Computed values

La₃Ge₂Cl (Immm) was studied in DFT-r2SCAN, where its Ge 4p electron count per atom (filled states) equals 3.1, its band center ε_4p − EF of occupied Ge states equals -1.09 eV, its Cl 3p electron count per atom (filled states) equals 5.3 and its band center ε_3p − EF of occupied Cl states equals -6.18 eV. Within r2SCAN+rVV10, GdCl3·6H2O (P2/c) is found to have a Gd 5d electron count per atom (filled states) of 1.1, a DOS-weighted average of E − E_VBM over occupied Gd 5d states of -2.72 eV, a Gd 4f electron count per atom (filled states) of 7.0, a DOS-weighted average of E − E_VBM over occupied Gd 4f states of -2.16 eV, an O 2p electron count per atom (filled states) of 5.0 and a DOS-weighted average of E − E_VBM over occupied O 2p states of -3.56 eV. Within DFT-r2SCAN, Y2Au4ZnSi3 (P-4m2) is found to have an Y 4d electron count per atom (filled states) of 2.2, a band center ε_4d − EF of occupied Y states of -2.73 eV, an Au 5d electron count per atom (filled states) of 9.6, a band center ε_5d − EF of occupied Au states of -5.82 eV, a Zn 3d electron count per atom (filled states) of 10 and a band center ε_3d − EF of occupied Zn states of -7.67 eV. Sn₂TiZr₃ (Ibam) was studied in DFT-r2SCAN, where its Sn 5p electron count per atom (filled states) equals 3.1 and its band center ε_5p − EF of occupied Sn states equals -2.59 eV. NpY₂Rb₃Te₆ (C2/m) was studied in r2SCAN+rVV10, where its Te 5s electron count per atom (filled states) equals 1.7, its DOS-weighted average of E − E_VBM over occupied Te 5s states equals -10.52 eV, its Te 5p electron count per atom (filled states) equals 4.8 and its DOS-weighted average of E − E_VBM over occupied Te 5p states equals -2.15 eV. Within DFT-r2SCAN, Ba₂Pd₆GeBi (C2/m) is found to have a Ge 4p electron count per atom (filled states) of 3.0, a band center ε_4p − EF of occupied Ge states of -3.28 eV, a Bi 6s electron count per atom (filled states) of 1.7, a band center ε_6s − EF of occupied Bi states of -11.46 eV, a Bi 6p electron count per atom (filled states) of 3.8 and a band center ε_6p − EF of occupied Bi states of -2.93 eV. GaAgMg₂Ba (I4mm) was studied in DFT-r2SCAN, where its Ba 5p electron count per atom (filled states) equals 6.0, its band center ε_5p − EF of occupied Ba states equals -13.80 eV, its Ag 4d electron count per atom (filled states) equals 9.9, its band center ε_4d − EF of occupied Ag states equals -5.02 eV, its Ga 4s electron count per atom (filled states) equals 1.7 and its band center ε_4s − EF of occupied Ga states equals -5.89 eV. Within r2SCAN+rVV10, C18H14BrN3O2S (P-1) is found to have a N 2p electron count per atom (filled states) of 3.5, a DOS-weighted average of E − E_VBM over occupied N 2p states of -5.13 eV, a S 3p electron count per atom (filled states) of 3.8, a DOS-weighted average of E − E_VBM over occupied S 3p states of -3.98 eV, a Br 4p electron count per atom (filled states) of 5.1 and a DOS-weighted average of E − E_VBM over occupied Br 4p states of -2.54 eV.